Simulation summary

crystal  space group  case  theory  remark  result
Hf-doped wurtzite GaN with Hf on 6.25% of cation sites and charge-compensating vacancies on 2.08% of cation sites  -  stress-free, one quasi-random Ga44Hf3N48 cell  GGA-PBEsol  not checked against measurements  electromechanical coupling factor kt² 2.2 %
Ru(0001), with a quarter layer of O in hcp hollows (2×2)  -  etch step *Ru + *OH + HCl(g) → *Ru-Cl + H2O(g) (HCl turning OH into H2O; once the site has reacted with 1 HCl), 1.01 nm² cell  r2SCAN+rVV10  -  ΔZPE_ads (before reaction) 0.04 eV; ZPE correction to the reaction energy (separated reactants → separated products) 0.07 eV
free-standing θ-Al2O3(001) slab (C2/m) with 8 cation layers  -  indexed on a 11.8 × 2.9 × 5.6 Å cell, bare  r2SCAN+rVV10  not checked against measurements  specific surface energy (mean of both faces) 2.31 J/m^2; energy relative to the bulk α (corundum, R-3c) phase 385.5 meV per cation; energy of the crystal that it was cut from relative to the bulk α (corundum, R-3c) phase 76.9 meV per cation; absolute vacuum-level difference between the two surfaces 0.00 eV
a-Si4O5N2  -  one Ar atom, at one cell's bottleneck, in a ring of 7 Si, 3 N and 4 O atoms, centred 2.16 Å from the nearest atom of the undisturbed glass, closest contact Ar to O 2.50 Å  rev-vdW-DF2 on r2SCAN+rVV10 geometries  not checked against measurements; a learned potential made the glass  permeation activation energy E_P (maximum along the most favorable pathway through the glass, measured from the free gas) 2.53 eV; diffusion barrier (highest point on the lowest-barrier path through the glass, relative to the lowest-energy site) 2.46 eV
amorphous In-Ga mixed oxide with a molar In-to-Ga ratio of 3:1  -  In atom (neighbours O at 2.15, 2.22, 2.25, 2.26, 2.28 and 2.31 Å; nearest metal In at 3.31 Å; 4.7 Å from the defect) at an O vacancy (charge +1; the missing O was bonded to 3 In and 1 Ga; nearest metals Ga at 1.9 Å, In at 2.1 Å, In at 2.4 Å, In at 2.5 Å and In at 3.7 Å)  LAK on r2SCAN geometries  a learned potential made the glass; this form is never the stable one in HSE06  integrated s spin density within the atom's PAW sphere 0.003 electrons; p component of the local spin magnetization in the PAW sphere 0.003 electrons; d spin density integrated over the atom's PAW sphere 0.002 electrons
*CH2NH2 → *CH2NH + *H over Mo(111)  -  -  RPBE//rev-vdW-DF2  -  activation energy (E_a) relative to the adsorbed reactant state 0.95 eV
Pca2₁ HfO2 with Zr on 75% of cation sites, the dopants filling neighbouring cation planes one after another along b  -  stress-free, Zr24Hf8O64 cell, uniform polarization reversal with oxygen crossing the cation planes, through Pbcm  r2SCAN meta-GGA  the same calculation in r2SCAN+rVV10 missed its lab check; real films switch at far lower fields  intrinsic E_c from the steepest slope of the path (forward) 15.6 MV/cm; theoretical intrinsic coercivity from the steepest slope of the polarization-reversal path, backward 15.6 MV/cm
α-quartz SiO2(10-10) with 7.6 vicinal silanols per nm²  -  recoil ejection of OH from the surface, kick along the outward normal to the group OH as a whole, which has 1 O-Si bond to the surface and whose O lies 0.01 Å below the highest atom, 1.31 nm² cell at 0 K, one trajectory after a recoil of 7.778 eV  r2SCAN molecular dynamics  -  backward pull on the OH unit 5.97 fs into the trajectory 4.73 eV/Å; backward pull on the OH unit 13.09 fs into the trajectory 4.06 eV/Å; backward pull on the OH unit 21.87 fs into the trajectory 2.45 eV/Å; backward pull on the OH unit 33.87 fs into the trajectory 1.11 eV/Å; backward pull on the OH unit 48.87 fs into the trajectory 0.50 eV/Å; backward pull on the OH unit 66.87 fs into the trajectory 0.19 eV/Å
adsorbed IrCl(CO)3 on the Si-terminated (011) facet of IrSi (axes chosen so that b < a < c)  -  -  RPBE//rev-vdW-DF2  the same calculation in rev-vdW-DF2 missed its lab check; some starts fell apart, so it may be short-lived  adsorption energy E_ads (negative = bound) -1.57 eV; ΔE_form, energy zero set by solid Ir and CH4, H2O, HCl and H2 gases 4.54 eV
RuAl  No. 221  freestanding 0.84-nm-thick (110)-oriented thin film, 4 atomic layers  r2SCAN meta-GGA  magnetic here, unlike the bulk, perhaps spuriously  geometry-optimised interlayer separation (layers 1 and 2 from the top) 2.097 Å; geometry-optimised interlayer separation (layers 2 and 3 from the top) 2.092 Å; geometry-optimised interlayer separation (layers 3 and 4 from the top) 2.097 Å
wurtzite ZnO  P63mc  Si on Zn's site, charge +2, no free-carrier scattering, 1e20 defects/cm³, averaged over directions  HSE06 (partly with r2SCAN force constants) + T-matrix and Boltzmann transport  the same calculation in r2SCAN missed its lab check on dopants that give free carriers; the defect's scattering is probably a little low  k_L (T = 200 K) 58.1 W/m-K; k_L (T = 400 K) 28.0 W/m-K; k_L (T = 600 K) 18.2 W/m-K
monoclinic (P21/c) ZrO2 where Gd and Ga occupy 3.12% and 3.12% of the cation sites and compensating vacancies occupy 1.56% of the O sites  -  stress-free, one quasi-random Zr30GdGaO63 cell  r2SCAN+rVV10  -  monoclinic angle 99.1 degrees; V/N_cation 35.17 Å^3
CdTe  No. 216  CTB on (111), a rotation twin, under 3% tensile strain along the plane's normal, counting the work against that constant stress  LDA on r2SCAN geometries  not checked against measurements  planar fault energy 5.7 mJ/m²
C11b WSi2(110) / about 10 Å of melt-quenched TiN / C11b WSi2(110) junction  -  the lowest in energy of 3 small samples, listed from the bottom up, close-packed rows parallel  r2SCAN meta-GGA  a learned potential made the glass  Bader charge of interlayer Ti, averaged over atoms 1.73 e; Bader charge of interlayer N, averaged over atoms -1.68 e
SiH2(OH)–OSiH3 + HF reaction in water (Si–O cleavage, cluster model of hydrogen silsesquioxane)  -  3 further explicit waters, etchant at 1 mol/L, associative path  ωB97M-V/C-PCM//B3LYP-D4  this method missed its lab check; the change with temperature is unreliable  log10 k (Eyring, per bond, k in s⁻¹, 80 °C, 1 M etchant) 2.6
amorphous mixed oxide of indium, gallium and zinc in the atomic proportions 4:2:3  -  O atom (bonded to 2 In and 2 Ga; 2.92 Å from the defect) at interstitial H (charge -1; as a hydroxyl; nearest metals Ga at 2.3 Å, Zn at 2.5 Å, Zn at 2.5 Å, Zn at 2.5 Å and Ga at 2.6 Å)  HSE06 on r2SCAN geometries  such values missed their lab check; a learned potential made the glass; it may ionize in a larger cell; metals trap two of the electrons, and in HSE06 such forms are almost never as stable as charge +1; the sign means little, as η is near 1  ¹⁷O quadrupolar coupling constant C_Q 2.54 MHz
layer of I atoms adsorbed on Sc/Si-terminated ScSi(010) (lattice constants c < a < b)  -  1.16 nm² cell  optB88-vdW//rev-vdW-DF2  not checked against measurements; the program warned about an electronic state  E_form per adsorbate (mean, 6.0 nm⁻², I2(g) reference) -2.38 eV; E_form per adsorbate (mean, 6.9 nm⁻², I2(g) reference) -2.27 eV
Si52N56H16 model of Si-rich a-SiN:H with 13% hydrogen content  -  reaction Si-H + HF → Si-F + H2 of one molecule with one Si-H bond, at one 1.47 Å bond picked for a low transition state, with the attacked Si bonded to 1 H and 3 N, and the leaving H to 1 Si  r2SCAN+rVV10  this method missed its lab check on reaction energies; the glass is a bond-switching model  reaction free energy (25 °C, 1 bar of each gas, by-product in the gas phase) -1.48 eV; reaction free energy (400 °C, 1 bar of each gas, by-product in the gas phase) -1.40 eV; reaction free energy (900 °C, 1 bar of each gas, by-product in the gas phase) -1.31 eV
bare W(110)  -  reaction [C4H11O3P]* + Mo(PhEt)2 → [C4H11O3P]Mo(PhEt)* + PhEt (Mo(PhEt)2 = bis(ethylbenzene)molybdenum) at a full inhibitor layer of butylphosphonic acid (bound by BuPO3H2 → PC4H10O3* + ½ H2; 5.4 per nm²), 1.48 nm² cell, gas at 10 Pa  transition-state theory on r2SCAN+rVV10  not checked against measurements; from a constrained structure, not a true saddle; with estimated vibrations  E_a(from adsorbed state, 250 °C) in the Arrhenius rate law 6.62 eV; log10 of the attempt frequency for reaction from the adsorbed state in s⁻¹ at 250 °C 11.6; base-10 logarithm of the unimolecular rate constant from the adsorbed state in s⁻¹ at 250 °C -52.1; log10 γ (γ = reaction probability per collision) at 250 °C -65.5
reaction Zr(Cp)* → Zr* + (Cp)* on Si-terminated ZrSi2(021) (axes c < a < b)  -  -  harmonic transition-state theory on rev-vdW-DF2  this method missed its lab check on barriers; the saddle has no imaginary mode on a rigid slab; the surface itself rearranges; DFT didn't follow the whole path  log10 k_f(200 °C) in s⁻¹ -19.2; log10 k_f(300 °C) in s⁻¹ -13.7; log10 k_f(400 °C) in s⁻¹ -9.9; common logarithm of the rate constant of the back reaction in s⁻¹ per site, at 300 °C and unit coverages 2.8
monoclinic HfO2  P21/c  interstitial Li, charge +1, atom: Li with 5 O at 1.81 to 2.17 Å and 3 Hf at 2.42 to 2.83 Å, part of the defect  r2SCAN ΔSCF  such values missed their lab check, which had only other elements  Li 1s binding energy minus that of lithium substituting for hafnium in charge state -3 1.23 eV; initial-state contribution to the Li 1s core-level shift relative to substitutional Li on the Hf site in charge state -3 1.95 eV; Li 1s XPS shift due to final-state effects (referenced to lithium substituting for hafnium in the -3 charge state) -0.72 eV
Zr-N cleavage by aqueous OH⁻ etchant on surface-oxidized Zr nitride (surface cluster model ZrF3-NHZr(OH)3)  -  3 further explicit waters, etchant at 1 mol/L, hydrolysis  B3LYP-D4/C-PCM  this method missed its lab check; the metal has fewer neighbors than in many solids, so may react far more easily than its film; the metal may hold too few waters; ωB97M-V's barriers on metals are below measured ones; forms with a further bridge, which can be much lower, were left out  free-energy increase ΔG at 25 °C between the two states identified by ωB97M-V as setting the barrier 37.9 kJ mol⁻¹
amorphous In-Zn mixed oxide with a molar In-to-Zn ratio of 1:1  -  O atom (bonded to 1 In and 2 Zn at 1.87 to 2.06 Å), defect-free, quenched sample 1  r2SCAN meta-GGA  such values missed their lab check; a learned potential made the glass  ¹⁷O quadrupolar coupling constant C_Q 3.89 MHz; EFG asymmetry parameter η 0.15
free-standing (100) slab of antipolar orthorhombic (Pbca) ZrO2 with 6 cation layers  -  indexed on a 10.1 × 5.3 × 5.1 Å cell, with 1 × (3 O replaced by 2 N) on each face per 27 Å² cell  one-shot HSE06 on r2SCAN+rVV10 orbitals and geometries  not checked against measurements; the k-mesh can miss a band edge  ionisation energy (mean of both faces) 5.83 eV; EA (average of both surfaces) 2.33 eV; computed band gap (counting any surface states) 3.51 eV
4H-SiC  -  Nb_Si, on the quasi-cubic site of Si, net spin 0 μB at charge +1 and 1 μB at charge 0  HISS  from an extrapolated curve; such barriers missed their lab check, and real ones can be far lower  electron capture barrier E_b (classical, CCD, initial charge state q = +1) 0.75 eV
GaN  No. 186  wurtzite structure, in shear on (11-20) along [0001], other stresses relaxed  r2SCAN meta-GGA  past the first instability in r2SCAN  Cauchy shear stress at 35% shear strain 28.6 GPa; Cauchy shear stress at 36.8% shear strain 28.8 GPa; Cauchy shear stress at 38.5% shear strain 28.7 GPa; Cauchy shear stress at 39.4% shear strain 28.0 GPa
ion-pair production in the gas phase (e + HfF4(NH3) → HfF3(NH3)⁺ + F⁻ + e)  -  -  B2GP-PLYP-D3(BJ)//ωB97X-D3(BJ)  not checked against measurements  thermochemical threshold at 0 K 9.52 eV
Si(100)-(2×1), with one H on each dimer atom  -  etch step (*Ge)(*Si)(*SiH)SiF + HF(g) + H2O(g) → (*Ge)(*SiH)SiF2 + *SiH + H2O(g) (HF breaking the Si-Si back bond, with H2O as the proton's relay; Ge in place of one of the site's Si neighbours), 1.18 nm² cell  RPBE//r2SCAN+rVV10  r2SCAN+rVV10 missed its lab check on barriers; a higher saddle may lie on the way; the saddle covers only a later part of the step; the saddle covers only part of the step  E_TS − E_products(ads) 1.53 eV
gas-phase reaction WOF4(AsH3) → WOF4 + AsH3  -  -  PBE0-D3(BJ)  this method missed its lab check  BDE at 298 K 33.8 kJ mol⁻¹; reaction entropy at 298 K and 1 bar 117 J/(mol K)
c-CeO2(111) (fluorite, Fm-3m, free-standing slab, 4 cation layers)  -  bare  one-shot HSE06 on r2SCAN+rVV10 orbitals and geometries  not checked against measurements; one-shot gaps come out too wide in this compound; the k-mesh can miss a band edge  electron affinity (EA) based on the bulk conduction band edge, averaged over the top and bottom surfaces 2.76 eV
gaseous TaCl5(py)  -  name: pentachloro(pyridine)tantalum  binary-encounter-Bethe (BEB) theory on Hartree-Fock orbitals with an ωB97M-V threshold  not checked against measurements; Hartree-Fock's electronic state may differ from DFT's  total electron ionization (EI) cross-section maximum 29.7 Å²; electron energy at the ionization cross section maximum 74 eV
Ga(OH)2(H2O)–AsH2 + H2O (aqueous Ga–As cleavage assisted by NH3, GaAs cluster model)  -  3 further explicit waters, etchant at 1 mol/L, hydrolysis  LC-ωPBE-D3(BJ)/SMD//B3LYP-D4  this method missed its lab check; the metal has fewer neighbors than in many solids, so may react far more easily than its film; the metal may hold too few waters; ωB97M-V's barriers on metals are below measured ones  Gibbs free energy barrier at 25 °C (largest rise from the reactants or any preceding minimum, including off-path minima) 77.0 kJ mol⁻¹; log10 k (Eyring, per bond, k in s⁻¹, 25 °C, 1 M etchant) -0.7